DFT results

PdPt$_{11}$Te$_6$ (Cm), pair in the middle configuration | DFT-r2SCAN | lattice constant a 14.45 Å | lattice constant b 11.50 Å | lattice constant c 10.56 Å | shortest distance between the two Pd atoms 3.749 Å